DFT results

transition-state theory on r²SCAN+rVV10 predicts that the reaction Zn-O + CH3OH → Zn-OCH3 + H-O of one molecule with one Zn-O bond in Zn2SiO4 (amorphous) (at one typical 2.11 Å bond of the attacked ZnO4 unit, leaving-group O attached to 1 Si and 3 Zn, its other bonds at 83°, 85° and 125° to this one) (remark: not checked against measurements; a learned potential made the glass; other bonds change too; the search is unsure in glasses with a metal; a higher saddle may lie on the way; no tunnelling or back reaction) has a log₁₀ of the pseudo-first-order rate constant per bond in s⁻¹, in equilibrium with gas at 1 bar and 400 °C of -13.1 and a log₁₀ of the pseudo-first-order rate constant per bond in s⁻¹, in equilibrium with gas at 1 bar and 900 °C of -6.2.